DFT results

Within r2SCAN, GdAg6O8Cl [Fm-3m, no. 225] is found to have an Ag 4d contribution to N(E_F) in states per eV per Ag atom of 0.66, a Gd 5d contribution to N(E_F) in states per eV per Gd atom of 0.12, a Gd 4f contribution to N(E_F) in states per eV per Gd atom of 0.024, a Cl 3p contribution to N(E_F) in states per eV per Cl atom of 0.15 and an O 2p contribution to N(E_F) in states per eV per O atom of 0.58.
Zr2Rh [Pnma, no. 62] was studied in r2SCAN, where its Zr 4d contribution to N(E_F) in states per eV per Zr atom equals 0.80 and its Rh 4d contribution to N(E_F) in states per eV per Rh atom equals 0.29.
Within r2SCAN, Sc4MgAgIn2 [R-3m] is found to have a Sc 3d contribution to N(E_F) in states per eV per Sc atom of 1.39, an Ag 4d contribution to N(E_F) in states per eV per Ag atom of 0.12, an In 5s contribution to N(E_F) in states per eV per In atom of 0.010 and an In 5p contribution to N(E_F) in states per eV per In atom of 0.070.
Within r2SCAN, ScRh3As2 [C2/m, no. 12] is found to have a Sc 3d contribution to N(E_F) in states per eV per Sc atom of 0.35, a Rh 4d contribution to N(E_F) in states per eV per Rh atom of 0.36, an As 4s contribution to N(E_F) in states per eV per As atom of 0.019 and an As 4p contribution to N(E_F) in states per eV per As atom of 0.16.
YMgSi [Pnma, no. 62] was studied in r2SCAN, where its Y 4d contribution to N(E_F) in states per eV per Y atom equals 1.06 and its Si 3p contribution to N(E_F) in states per eV per Si atom equals 0.13.
Ba2AuGa3Ge4 [P-4m2, no. 115] was studied in r2SCAN, where its Ba 5d contribution to N(E_F) in states per eV per Ba atom equals 0.20, its Au 5d contribution to N(E_F) in states per eV per Au atom equals 0.087, its Ga 4s contribution to N(E_F) in states per eV per Ga atom equals 0.090, its Ga 4p contribution to N(E_F) in states per eV per Ga atom equals 0.20, its Ge 4s contribution to N(E_F) in states per eV per Ge atom equals 0.059 and its Ge 4p contribution to N(E_F) in states per eV per Ge atom equals 0.36.
Within r2SCAN, SnVS2 [R-3m, no. 166] is found to have a Sn 5s contribution to N(E_F) in states per eV per Sn atom of 0.12, a Sn 5p contribution to N(E_F) in states per eV per Sn atom of 0.35, a V 3d contribution to N(E_F) in states per eV per V atom of 0.99 and a S 3p contribution to N(E_F) in states per eV per S atom of 0.23.
BaCuSn2 [Cmmm] was studied in r2SCAN, where its Ba 5d contribution to N(E_F) in states per eV per Ba atom equals 0.49, its Cu 3d contribution to N(E_F) in states per eV per Cu atom equals 0.14, its Sn 5s contribution to N(E_F) in states per eV per Sn atom equals 0.047 and its Sn 5p contribution to N(E_F) in states per eV per Sn atom equals 0.47.
Zr4VN4 [I4/m, no. 87] was studied in r2SCAN, where its Zr 4d contribution to N(E_F) in states per eV per Zr atom equals 0.23, its V 3d contribution to N(E_F) in states per eV per V atom equals 0.38 and its N 2p contribution to N(E_F) in states per eV per N atom equals 0.054.
Ag2HgGeTe2S2 [Fmm2, no. 42] was studied in r2SCAN+rVV10, where its S 3p contribution to N(E_F) in states per eV per S atom equals 0.001.
Within r2SCAN, TbAgSn [P6_3mc, no. 186] is found to have a Tb 5d contribution to N(E_F) in states per eV per Tb atom of 0.24, an Ag 4d contribution to N(E_F) in states per eV per Ag atom of 0.025, a Sn 5s contribution to N(E_F) in states per eV per Sn atom of 0.003 and a Sn 5p contribution to N(E_F) in states per eV per Sn atom of 0.074.
Ac4Bi2N2S [C2/m, no. 12] was studied in r2SCAN+rVV10, where its Bi 6s contribution to N(E_F) in states per eV per Bi atom equals 0.009, its Bi 6p contribution to N(E_F) in states per eV per Bi atom equals 0.43, its Ac 6d contribution to N(E_F) in states per eV per Ac atom equals 0.073, its Ac 5f contribution to N(E_F) in states per eV per Ac atom equals 0.031, its N 2p contribution to N(E_F) in states per eV per N atom equals 0.039 and its S 3p contribution to N(E_F) in states per eV per S atom equals 0.006.
BaCoSn [P4/nmm, no. 129] was studied in r2SCAN+rVV10, where its Ba 5d contribution to N(E_F) in states per eV per Ba atom equals 0.83, its Co 3d contribution to N(E_F) in states per eV per Co atom equals 0.51, its Sn 5s contribution to N(E_F) in states per eV per Sn atom equals 0.013 and its Sn 5p contribution to N(E_F) in states per eV per Sn atom equals 0.47.
Within r2SCAN, YZn3Si [I4mm, no. 107] is found to have an Y 4d contribution to N(E_F) in states per eV per Y atom of 0.47, a Zn 3d contribution to N(E_F) in states per eV per Zn atom of 0.005 and a Si 3p contribution to N(E_F) in states per eV per Si atom of 0.068.
Within r2SCAN, YCo2In [Pmma, no. 51] is found to have an Y 4d contribution to N(E_F) in states per eV per Y atom of 0.58, a Co 3d contribution to N(E_F) in states per eV per Co atom of 0.60, an In 5s contribution to N(E_F) in states per eV per In atom of 0.022 and an In 5p contribution to N(E_F) in states per eV per In atom of 0.23.
Lu4NiGa12 [Im-3m, no. 229] was studied in r2SCAN, where its Lu 5d contribution to N(E_F) in states per eV per Lu atom equals 0.19, its Lu 4f contribution to N(E_F) in states per eV per Lu atom equals 0.002, its Ni 3d contribution to N(E_F) in states per eV per Ni atom equals 0.16, its Ga 4s contribution to N(E_F) in states per eV per Ga atom equals 0.049 and its Ga 4p contribution to N(E_F) in states per eV per Ga atom equals 0.095.
Within r2SCAN, CoNi3Al4 [P4/mmm] is found to have a Co 3d contribution to N(E_F) in states per eV per Co atom of 0.49, a Ni 3d contribution to N(E_F) in states per eV per Ni atom of 0.46 and an Al 3p contribution to N(E_F) in states per eV per Al atom of 0.21.
K3InCr2Cl9 [P-3m1] was studied in r2SCAN+U+rVV10, where its In 5s contribution to N(E_F) in states per eV per In atom equals 0.15, its In 5p contribution to N(E_F) in states per eV per In atom equals 0.014, its Cr 3d contribution to N(E_F) in states per eV per Cr atom equals 0.33 and its Cl 3p contribution to N(E_F) in states per eV per Cl atom equals 0.028.
Ni5Zn4 [I4/mmm] was studied in r2SCAN, where its Ni 3d contribution to N(E_F) in states per eV per Ni atom equals 0.78 and its Zn 3d contribution to N(E_F) in states per eV per Zn atom equals 0.012.
Zr2Nb4Ga3C3 [C2/c, no. 15] was studied in r2SCAN, where its Zr 4d contribution to N(E_F) in states per eV per Zr atom equals 0.39, its Nb 4d contribution to N(E_F) in states per eV per Nb atom equals 0.52, its Ga 4s contribution to N(E_F) in states per eV per Ga atom equals 0.015, its Ga 4p contribution to N(E_F) in states per eV per Ga atom equals 0.16 and its C 2p contribution to N(E_F) in states per eV per C atom equals 0.064.
Mo4ZnGaC2 [P-6m2, no. 187] was studied in r2SCAN, where its Mo 4d contribution to N(E_F) in states per eV per Mo atom equals 0.79, its Zn 3d contribution to N(E_F) in states per eV per Zn atom equals 0.013, its Ga 4s contribution to N(E_F) in states per eV per Ga atom equals 0.065, its Ga 4p contribution to N(E_F) in states per eV per Ga atom equals 0.12 and its C 2p contribution to N(E_F) in states per eV per C atom equals 0.068.
MgSn4 [I4/mmm, no. 139] was studied in r2SCAN, where its Sn 5s contribution to N(E_F) in states per eV per Sn atom equals 0.040 and its Sn 5p contribution to N(E_F) in states per eV per Sn atom equals 0.21.
Within r2SCAN, GdCoSi3 [I4mm, no. 107] is found to have a Gd 5d contribution to N(E_F) in states per eV per Gd atom of 0.20, a Gd 4f contribution to N(E_F) in states per eV per Gd atom of 0.067, a Co 3d contribution to N(E_F) in states per eV per Co atom of 0.37 and a Si 3p contribution to N(E_F) in states per eV per Si atom of 0.19.
Within r2SCAN, Ni5As [C2/m, no. 12] is found to have a Ni 3d contribution to N(E_F) in states per eV per Ni atom of 1.08, an As 4s contribution to N(E_F) in states per eV per As atom of 0.060 and an As 4p contribution to N(E_F) in states per eV per As atom of 0.25.
Within r2SCAN+rVV10, RbPtUTe3 [Cmcm, no. 63] is found to have a Pt 5d contribution to N(E_F) in states per eV per Pt atom of 0.42, a U 6d contribution to N(E_F) in states per eV per U atom of 0.13, a U 5f contribution to N(E_F) in states per eV per U atom of 0.88, a Te 5s contribution to N(E_F) in states per eV per Te atom of 0.004 and a Te 5p contribution to N(E_F) in states per eV per Te atom of 0.23.
PdAu2 [R-3m, no. 166] was studied in r2SCAN, where its Pd 4d contribution to N(E_F) in states per eV per Pd atom equals 0.70 and its Au 5d contribution to N(E_F) in states per eV per Au atom equals 0.084.
Within r2SCAN+rVV10, BaBr3 [P2_1/m, no. 11] is found to have a Ba 5d contribution to N(E_F) in states per eV per Ba atom of 0.004 and a Br 4p contribution to N(E_F) in states per eV per Br atom of 0.14.
Within r2SCAN+U, Sr3YFe2O9 [P-3m1, no. 164] is found to have a Sr 4d contribution to N(E_F) in states per eV per Sr atom of 0.003, an Y 4d contribution to N(E_F) in states per eV per Y atom of 0.044, a Fe 3d contribution to N(E_F) in states per eV per Fe atom of 0.22 and an O 2p contribution to N(E_F) in states per eV per O atom of 0.16.
Within r2SCAN, Sr2ZnSbO6 [I4/m, no. 87] is found to have a Sr 4d contribution to N(E_F) in states per eV per Sr atom of 0.036, a Zn 3d contribution to N(E_F) in states per eV per Zn atom of 0.33, a Sb 5s contribution to N(E_F) in states per eV per Sb atom of 0.002, a Sb 5p contribution to N(E_F) in states per eV per Sb atom of 0.013 and an O 2p contribution to N(E_F) in states per eV per O atom of 0.82.
Y2Zr3Rh4 [P21/c] was studied in r2SCAN, where its Y 4d contribution to N(E_F) in states per eV per Y atom equals 0.49, its Zr 4d contribution to N(E_F) in states per eV per Zr atom equals 0.71 and its Rh 4d contribution to N(E_F) in states per eV per Rh atom equals 0.20.
Within r2SCAN, Hf4GaP [I422] is found to have a Hf 5d contribution to N(E_F) in states per eV per Hf atom of 0.48, a Ga 4s contribution to N(E_F) in states per eV per Ga atom of 0.017, a Ga 4p contribution to N(E_F) in states per eV per Ga atom of 0.14 and a P 3p contribution to N(E_F) in states per eV per P atom of 0.053.
Within r2SCAN, Ag2Zn7Al2 [C2/m, no. 12] is found to have an Ag 4d contribution to N(E_F) in states per eV per Ag atom of 0.050, a Zn 3d contribution to N(E_F) in states per eV per Zn atom of 0.007 and an Al 3p contribution to N(E_F) in states per eV per Al atom of 0.24.